First-principles data

a-Ti0.6Sr0.4O1.6/GaN interface by r2SCAN (remark: a learned potential made the glass) -> insulator density 3.803 g/cm³, insulator ε∞ 3.716
1L-WS2/1L-W0.5Mo0.5Se2 by r2SCAN+rVV10 with HSE06 band edges (remark: this method failed a lab check: barrier for holes) -> hole barrier from W0.5Mo0.5Se2 into WS2 0.400 eV